First-principles data

| crystal | theory | d(Ta-C), centre to ligand [angstrom] | shortest Ta–Cl bond distance between the central atom and a ligand [angstrom] | longest center-to-ligand Ta-Cl distance [angstrom] | q(Ta) of the central atom, IAO [e] | central-atom Ta charge from Bader charge analysis [e] |
|---|---|---|---|---|---|---|
| gaseous Ta(nPr)Cl4 | PBE0-D3(BJ) | 2.135 | 2.266 | 2.314 | 1.35 | 2.52 |